NaBaCrF6 (space group P312)
functional: r²SCAN+U
hole mass (in the ab plane): 44 m_e
hole mass (along c): 33 m_e